* OH-terminated amorphous HfO₂ (6.7 OH nm⁻²), ZrCl4 adsorbed on a full inhibitor layer of aniline (bound by aniline + OH* → C6H6N* + H2O; 4.2 per nm²), supercell area of 1.19 nm²: rev-vdW-DF2//r²SCAN+rVV10 (remark: not checked against measurements; one patch of a glass that a learned potential made) E_ads of the molecule (negative = bound) -0.49 eV
* dried a-SiO₂ with strained, exposed Si sites and 1.4 free OH/nm², H2 adsorbed on a full inhibitor layer of aniline (bound by aniline → C6H6N* + H*; 1.4 per nm²), supercell area of 1.45 nm²: HSE06-D3(BJ)//r²SCAN+rVV10 (remark: r2SCAN+rVV10 missed its lab check on layers' densities and losses; one patch of a glass that a learned potential made; the slab has a lower form) E_ads of the molecule (negative = bound) -0.09 eV
* bare TiN(100), reaction Y(MeCp)3 → C18H20Y* + H* (by C-H scission, on the surface's metal atoms; Y(MeCp)3 = tris(methylcyclopentadienyl)yttrium) at a full inhibitor layer of aniline (bound by aniline → C6H6N* + ½ H2; 4.5 per nm²), 1.78 nm² cell: rev-vdW-DF2//r²SCAN+rVV10 (remark: not checked against measurements; a higher saddle may lie on the way; from a constrained structure, not a true saddle) ETS − E(separated reactants) 2.97 eV, activation barrier relative to the adsorbed state 3.44 eV, shift of the transition-state energy by the inhibitor, inhibited less uninhibited surface, each at its best site 2.71 eV
* clean (110) facet of W, (cyclopentadienyl)tris(dimethylamido)hafnium adsorbed on a full inhibitor layer of benzenethiol (bound by PhSH → C6H5S* + ½ H2; 2.0 per nm²), less one molecule per cell,, lateral cell area 1.48 nm², under 10 Pa of gas: transition-state theory on optB88-vdW//r²SCAN+rVV10 (remark: not checked against measurements; with estimated vibrations) log10 θeq of the intact molecule at 250 °C, neglecting reactions -0.6
* clean (111) facet of Cu, reaction [C12H28NSi]* + HfCl4 → Cl* + [C12H28NSi]HfCl3* at a full inhibitor layer of (dimethylamino)dimethyl(octyl)silane (bound by SiMe2(nOct)(NMe2) → SiC12H28N* + ½ H2; 1.3 per nm²), lateral cell area 1.48 nm², under 10 Pa of gas: transition-state theory on r²SCAN+rVV10 (remark: not checked against measurements; with estimated vibrations) log10 of the attempt frequency for reaction from the adsorbed state in s⁻¹ at 250 °C 12.7, lg(k/s⁻¹) for the reaction starting from the adsorbed state, 250 °C 2.0
* Si(100)-(2×1), with one H on each dimer atom, carrying the product of Ru(PhEt)(Et-chd) → Ru(PhEt)* + Et-chd, reaction RuH(PhEt)* + H2 → RuH2(PhEt·H)*, lateral cell area 1.18 nm², under 10 Pa of gas: transition-state theory on HSE06-D3(BJ)//r²SCAN+rVV10 (remark: not checked against measurements; a lower path may exist; the precursor's own reaction is doubtful; with estimated vibrations) lg(k/s⁻¹) for the reaction starting from the adsorbed state, 250 °C 0.0
* hydroxylated wurtzite ZnO(0001), with 5.6 bridging OH per nm², HfCl4 adsorbed on a full inhibitor layer of (dimethylamino)trimethylsilane (bound by SiMe3(NMe2) + H* → SiC3H9* + C2H7N; 2.8 per nm²), 1.44 nm² cell: transition-state theory on HSE06-D3(BJ)//r²SCAN+rVV10 (remark: not checked against measurements; it binds more strongly between the inhibitors; rates may be too high at low temperature; the polar slab has an unscreened field; with estimated vibrations) decadic logarithm of the molecular desorption rate constant in s⁻¹ at 150 °C 12.7
* bare TaN(100) (cubic, distorted), reaction Ru(C6H6)(chd) → C12H13Ru* + H* (by C-H scission, on the surface's metal atoms; Ru(C6H6)(chd) = (benzene)(1,3-cyclohexadiene)ruthenium), supercell area of 1.54 nm²: r²SCAN+rVV10 (remark: not checked against measurements; a structure isn't fully relaxed; the ideal slab's distortion is peculiar to this cell) ΔE_rxn (separated reactants → adsorbed products) -2.20 eV
* Ru(0001)-(2×2)-O (0.25 ML, hcp sites), reaction Hf(OtBu)4 → Hf(OtBu)3* + OtBu* (Hf(OtBu)4 = tetrakis(tert-butoxo)hafnium), lateral cell area 1.76 nm², under 10 Pa of gas: transition-state theory on r²SCAN+rVV10 (remark: this method missed its lab check on sticking probabilities; includes a rearrangement of the surface; the product can fall back, so it assumes a further step that takes 1 s; the saddle covers only part of the step; the saddle may be that of another motion) log10 of the net rate per site in s⁻¹ at 150 °C, ignoring competing reactions 4.1, log10 of the net rate per site in s⁻¹ at 250 °C, ignoring competing reactions 4.0, log10 of the net rate per site in s⁻¹ at 350 °C, ignoring competing reactions 4.0, log10 of the net rate per site in s⁻¹ at 450 °C, ignoring competing reactions 3.2
* bare Rh(111), reaction Ru(EtCp)2 → Ru(EtCp)* + EtCp* (Ru(EtCp)2 = bis(ethylcyclopentadienyl)ruthenium) at a full inhibitor layer of (dimethylamino)trimethylsilane (bound by SiMe3(NMe2) → SiC5H14N* + ½ H2; 2.0 per nm²), less one molecule per cell,, 0.99 nm² cell: rev-vdW-DF2//r²SCAN+rVV10 (remark: not checked against measurements; its electronic state is in doubt; r2SCAN+rVV10's magnetism here may be an artefact) ΔE_rxn (separated reactants → adsorbed products) -1.47 eV
* clean (110) facet of Mo, reaction Mo(CO)6 → Mo(CO)5* + CO* at a full inhibitor layer of butanethiol (bound by BuSH → C4H9S* + ½ H2; 5.9 per nm²), supercell area of 1.54 nm²: rev-vdW-DF2//r²SCAN+rVV10 (remark: not checked against measurements; a higher saddle may lie on the way; the inhibitors move aside, over an unknown barrier; the top is only an upper limit; the top may be a constrained point on the way into the layer) ETS − E(separated reactants) 1.73 eV, shift of the transition-state energy by the inhibitor, inhibited less uninhibited surface, each at its best site 6.36 eV
* amorphous Al2O3 with 7.2 OH per nm², reaction O-H* + ZnEt2 → O-ZnEt* + C2H6 (ZnEt2 = diethylzinc) at a full inhibitor layer of aniline (bound by aniline + OH* → C6H6N* + H2O; 4.5 per nm²), less one molecule per cell,, 1.11 nm² cell, gas at 10 Pa: transition-state theory on HSE06-D3(BJ)//r²SCAN+rVV10 (remark: not checked against measurements; one patch of a glass that a learned potential made; the slab has a lower form; with estimated vibrations) log10(k_−1/s⁻¹) for the reverse step at 250 °C -3.5, log10 γ (γ = reaction probability per collision) at 250 °C -8.9
* hydroxylated h-La₂O₃(0001) with 10.0 OH nm⁻², reaction O-H* + Ru(tmm)(CO)3 → O-Ru(CO)3(tmm·H)* (Ru(tmm)(CO)3 = tricarbonyl(trimethylenemethane)ruthenium), supercell area of 1.20 nm²: rev-vdW-DF2//r²SCAN+rVV10 (remark: not checked against measurements; the slab has a lower form; the surface has many forms, and lower ones may exist) ΔE_rxn (separated reactants → adsorbed products) -0.13 eV
* amorphous Ta2O5 with 4.7 OH per nm², carrying the product of O-H* + Mo(PhEt)2 → O-Mo(PhEt)(PhEt·H)*, reaction Mo(PhEt)(PhEt·H)* + H2 → MoH(PhEt)* + PhEt·H2, 1.27 nm² cell, gas at 10 Pa: transition-state theory on r²SCAN+rVV10 (remark: not checked against measurements; a lower path may exist; a structure isn't fully relaxed; one patch of a glass that a learned potential made; the precursor's own reaction is doubtful; the reference surface isn't in its lowest form; the saddle may be that of another motion; the slab has a lower form; the surface rearranged as it relaxed) log10(k_−1/s⁻¹) for the reverse step at 250 °C 10.0, log10 γ (γ = reaction probability per collision) at 250 °C -8.7
* disordered RuO₂ on Ru(0001) with an OH density of 3.8 nm⁻² (ruthenium native-oxide model), reaction MoCl5 → MoCl4* + Cl* at a full inhibitor layer of butanethiol (bound by BuSH + OH* → C4H9S* + H2O; 3.8 per nm²), less one molecule per cell,, lateral cell area 1.57 nm², under 10 Pa of gas: transition-state theory on optB88-vdW//r²SCAN+rVV10 (remark: not checked against measurements; from a constrained structure, not a true saddle; its electronic state is in doubt; one patch of a glass that a learned potential made; the adsorbed precursor is ionized, so this holds only at about one per cell; the product can fall back, so it assumes a further step that takes 1 s; the reference layer relaxed to a lower form; the top may be a constrained point on the way into the layer; with estimated vibrations) log10 of the net rate per site in s⁻¹ at 250 °C, ignoring competing reactions -3.0, log10 of the net rate per site in s⁻¹ at 400 °C, ignoring competing reactions -5.6, log10 of the net rate per site in s⁻¹ at 550 °C, ignoring competing reactions -7.2
* clean (111) facet of Ir, full inhibitor layer of butanethiol (bound by BuSH → C4H9S* + ½ H2), 1.59 nm² supercell, coverage of 5.7 molecules/nm²: optB88-vdW//r²SCAN+rVV10 (remark: r2SCAN+rVV10 missed its lab check on layers' densities and losses) reaction energy per molecule, averaged over the layer -1.68 eV
* clean (100)-oriented TiC surface, reaction Ru(tmm)(CO)3 → C7H5O3Ru* + H* (by C-H scission; Ru(tmm)(CO)3 = tricarbonyl(trimethylenemethane)ruthenium), supercell area of 1.21 nm²: optB88-vdW//r²SCAN+rVV10 (remark: not checked against measurements) reaction energy before product desorption, relative to the separated reactants, with the surface annealed -0.11 eV
* a-Si₃N₄ with 4.3 NH₂/nm² and 4.3 NH/nm², reaction Ru(tmm)(CO)3 → Ru(tmm)(CO)2* + CO (Ru(tmm)(CO)3 = tricarbonyl(trimethylenemethane)ruthenium) at a full inhibitor layer of octylphosphonic acid (bound by OctPO3H2 + NH2* → PC8H18O3* + NH3; 4.3 per nm²), less one molecule per cell,, lateral cell area 1.16 nm², under 10 Pa of gas: transition-state theory on r²SCAN+rVV10 (remark: not checked against measurements; a lower path may exist; a structure isn't fully relaxed; energies may be too low, as the slab itself rearranged; from a constrained structure, not a true saddle; its edge-sharing tetrahedra may be unusually reactive; one patch of a glass that a learned potential made; the reference layer relaxed to a lower form; the slab has a lower form; with estimated vibrations) log10 of the attempt frequency for reaction from the adsorbed state in s⁻¹ at 250 °C 13.5, lg(k/s⁻¹) for the reaction starting from the adsorbed state, 250 °C -52.2
* bare NiAl(110) versus amorphous SiO2 with 4.1 OH per nm², initial uptake of tricarbonyl(trimethylenemethane)ruthenium with no inhibitor, precursor at 10 Pa: transition-state theory on r²SCAN+rVV10 (no better than guessing on published processes) (remark: this method missed its lab check on sticking probabilities; first steps on ideal surfaces, not a film's selectivity; one patch of a glass that a learned potential made; the reference surface relaxed to a lower form; the slab has a lower form; this approach missed its lab check on selectivity; uptake on NiAl(110) may be too high) base-10 logarithm of the NiAl(110)-to-SiO₂ uptake rate ratio at 150 °C 7.6
* OH-covered wurtzite CoO(0001) (5.7 bridging OH/nm²) as a model for the native oxide on Co, HfCl4 adsorbed on a full inhibitor layer of butylphosphonic acid (bound by BuPO3H2 → PC4H10O3* + H*; 2.8 per nm²), supercell area of 1.40 nm²: transition-state theory on HSE06-D3(BJ)//r²SCAN+rVV10 (remark: not checked against measurements; it binds more strongly between the inhibitors; with estimated vibrations) Arrhenius activation energy of molecular desorption at 250 °C 1.62 eV, decadic logarithm of the molecular desorption rate constant in s⁻¹ at 150 °C -0.8, decadic logarithm of the molecular desorption rate constant in s⁻¹ at 250 °C 2.9, decadic logarithm of the molecular desorption rate constant in s⁻¹ at 350 °C 5.3
* bare Pt(111), tricarbonyl(trimethylenemethane)ruthenium adsorbed on a full inhibitor layer of pyridine (bound by pyridine → C5H4N* + ½ H2; 4.2 per nm²), 1.67 nm² cell: r²SCAN+rVV10 d_min(C_molecule–H_inhibitor) 2.57 Å, height of the precursor Ru atom above the topmost heavy atom of the undisturbed layer 3.3 Å, sum of the Bader net atomic charges over the adsorbed molecule -0.01 e